| Compound | System | Functional | Remark | Final-state (screening) part of the Zn 2p3/2 shift (relative to the substrate's own line) [eV] |
|---|---|---|---|---|
| hydroxylated w-ZnO(0001) with a bridging OH coverage of 5.6 nm⁻² | surface Zn atom (bonded to 3 O, and to O of the adsorbate; 1.2 Å below the adsorbate-free surface's top heavy atom) beside the adsorbed product of the step O-InMe(dmp)* + H2O → O-In(OH)(dmp)* + CH4 (earlier: InMe2(dmp) binds at O-H and loses Me as CH4; dmp = 3-dimethylaminopropyl), coverage = 0.92/nm2 | r2SCAN ΔSCF on r2SCAN+rVV10 geometries | its lab check passed, but had no case like this; the slab has an unscreened polarization field; the product may have lower forms | 0.26 |